First-principles data

[HSE06] monoclinic zirconia, O vacancy defect next to Ga substituting for Zr (Vac_O–Ga_Zr), charge -2, spin 1/2, on the O site with 3 Zr at a mean 2.09 Å, about C1 symmetry, nucleus: Zr with 7 O at 2.05 to 2.28 Å, 3.38 Å from the atom with the most spin (remark: hardly checked against measurements for such a metal; much of the isotropic part may be the PAW potential's error; the isotropic part is numerically unsure by about 3 MHz; the orbital term is left out, and may be large; the isotropic part lacks core polarization): isotropic hyperfine parameter a for zirconium-91 = 7.48 MHz
[HSE06] HfZrO₄ (HZO) (Pc, No. 7), Zr vacancy defect next to W substituting for Hf (Vac_Zr–W_Hf), polar orthorhombic phase, Hf and Zr in alternate (001) planes, charge -3, spin 1/2, about C1 symmetry, nucleus: Zr with 7 O at 2.04 to 2.25 Å, 3.47 Å from the atom with the most spin (remark: hardly checked against measurements for such a metal; the isotropic part is numerically unsure by about 3 MHz; the isotropic part lacks core polarization): isotropic hyperfine parameter a for zirconium-91 = -12.9 MHz